First-principles data

Task: estimate the HSE06@PBE result for rhombohedral perovskite AlBiO₃ (+1.8% shear strain between [0001] and [1-100]).
Answer: computed electronic band gap 4.04 eV

Q: What does r²SCAN give for orthorhombic TaWSi₄ in Cmme, orthorhombic?
A: The near-Fermi-level density of states (DOS, window half-width ≈ 0.4 eV) is 0.216 states/eV per atom.

Q: What does PET-MAD-S 1.6 (machine-learned potential) give for rhombohedral K₃SI in R3, rhombohedral?
A: The C44 is 9.67 GPa, the Poisson's ratio (Voigt–Reuss–Hill average) is 0.292, the isotropic aggregate VP is 3.109 km s⁻¹, the transverse wave speed cT in a polycrystalline solid is 1.684 km s⁻¹ and the Debye temperature derived from elastic moduli is 159.6 K.

Task: estimate the r²SCAN result for tetragonal AlIn₂As₃ in I4̄m2, tetragonal (-3% uniaxial strain along [110]).
Answer: average transverse strain 1.070 %

Q: What does PET-OMat-S (machine-learned potential) give for rhombohedral WTeO₆ in R3̄, rhombohedral (+2% biaxial strain in the (0001) plane)?
A: The strain energy per atom is 3.730 meV per atom and the average in-plane stress (tensile positive) is 2.289 GPa.

Task: estimate the r²SCAN result for orthorhombic Ti₂SnPb₃O₉ in Cmmm, orthorhombic (remark: doubtful).
Answer: CBM effective mass 1.30 m_0

Task: estimate the GFN1-xTB (tight binding) result for NbMo3S7Se in Pm (-1.5% biaxial strain in the (001) plane) (remark: doubtful: it relaxed to a cell whose proportions differ from the given one's by over 8%).
Answer: cell volume per atom 17.0 Å^3/atom

Q: What does BLYP give for orthorhombic NiSrOS in Pmmm, orthorhombic?
A: The near-Fermi-level density of states (DOS, window half-width ≈ 0.2 eV) is 0.713 states/eV per atom and the average Fermi velocity is 2.815 10⁵ m/s.

Q: What does PET-OMat-S (machine-learned potential) give for tetragonal Nb₂CaBaO₆ in P4/mmm, tetragonal (-0.75% biaxial strain in the (110) plane)?
A: The strain energy per atom is 1.386 meV per atom and the average in-plane stress (tensile positive) is -2.124 GPa.

Q: What does GGA-PBEsol give for orthorhombic CuInOTe in Pmm2, orthorhombic (at 1 GPa)?
A: The longest Te bond length in the first coordination shell is 2.788 angstrom and the relative change in volume ΔV/V0 is -1.415 %.

Task: estimate the PET-MAD-S 1.6 (machine-learned potential) result for a sheet of ZrHfS₄ (+1% biaxial strain in its plane).
Answer: strain energy per atom 2.144 meV per atom and mean in-plane stress (σxx + σyy)/2 (negative in compression) 0.863 N/m

Q: What does GGA-PBE give for orthorhombic NbFeLiO₄ in Imma, orthorhombic (no spin)?
A: The unit-cell parameter a is 6.053 angstrom, the b-axis length is 6.158 angstrom, the unit-cell edge length c is 7.798 angstrom, the density ρ is 5.020 g/cm3 and the mean nearest-neighbor separation is 1.965 angstrom.

Task: estimate the GGA-PBE result for cubic Ba2BiTaO6 in Fm-3m.
Answer: energy per atom referenced to the R3̄ structure 14.19 meV per atom

Task: estimate the GFN1-xTB (tight binding) result for monoclinic Ti₃CN₂ in P2₁/m, monoclinic.
Answer: cell volume per atom 9.4 Å^3/atom

Q: What does GGA-PBE give for orthorhombic CuAl in Pmmn, orthorhombic (+3.6% biaxial strain in the (010) plane) (remark: without LO-TO splitting)?
A: The highest Γ-point phonon frequency is 316 cm-1.

Q: What does GGA-PBEsol give for orthorhombic AgMo in Cmmm, orthorhombic (-3% uniaxial strain along [100])?
A: The unit-cell parameter a is 3.252 angstrom, the b-axis length is 4.129 angstrom, the unit-cell edge length c is 4.699 angstrom, the density ρ is 10.73 g/cm3, the mean nearest-neighbor separation is 2.628 angstrom and the shortest Ag–neighbor distance in the first coordination shell is 2.628 angstrom.